First-principles data

Crystal, Space group, Case, Theory, Remark, Result
tetragonal HfWO4, P4/mmm, "neutral Hf-on-W antisite defect, 24-atom supercell", PBE, doubtful, density of states within about 0.4 eV of the Fermi energy 0.522 states/eV per atom
rhombohedral ordered Sn0.5Ge0.5Sb, R3m, "substitutional Se on the Sb site (next to 1 Ge and 3 Sn), 25% Se-doped", revTPSS, -, density of states within about 0.4 eV of the Fermi energy 0.378 states/eV per atom
hexagonal MoVS4, P-6m2, -, rev-vdW-DF2, -, density of states within about 0.4 eV of the Fermi energy 0.317 states/eV per atom; electron spin polarization in an energy window around EF -16.99 %; largest local spin magnetic moment μ_spin 0.645 Bohr magnetons
trigonal germanium(IV) selenide, P-3m1, -, rev-vdW-DF2, -, density of states within about 0.4 eV of the Fermi energy 0.339 states/eV per atom
trigonal VNbCN, P3m1, "neutral H interstitial, biaxial ε∥ = -1.5% on (0001), 36 atoms/cell", PBEsol, -, density of states within about 0.4 eV of the Fermi energy 0.444 states/eV per atom
rhombohedral La2LiAg3, R-3m, -, LDA, -, density of states within about 0.4 eV of the Fermi energy 1.025 states/eV per atom
monoclinic ordered PtGe0.375Si0.625, Pm, "neutral Pt vacancy defect (site 1 of 6), 32-atom supercell", PBE, -, density of states within about 0.4 eV of the Fermi energy 0.285 states/eV per atom
rhombohedral ZrNb3C4, R-3m, "neutral C self-interstitial, 32-atom supercell", optB88-vdW, -, density of states within about 0.4 eV of the Fermi energy 0.326 states/eV per atom
Ge4ZrNbTi2O16, I222, -, PBEsol, doubtful, density of states within about 0.4 eV of the Fermi energy 0.204 states/eV per atom; electron spin polarization in an energy window around EF 5.42 %
trigonal NbWS3Se, P3m1, "neutral S vacancy defect (site 2 of 3), 24-atom supercell", PBE+D3(BJ), doubtful, density of states within about 0.4 eV of the Fermi energy 0.429 states/eV per atom
monoclinic ordered Ge1.25Si0.75C, Pm, -, PBE, -, density of states within about 0.4 eV of the Fermi energy 0.069 states/eV per atom
trigonal ordered PtS0.75Se1.25, P3m1, "substitutional P on the S site (site 1 of 3), substitution level 1/9", vdW-DF-C09, -, density of states within about 0.4 eV of the Fermi energy 0.179 states/eV per atom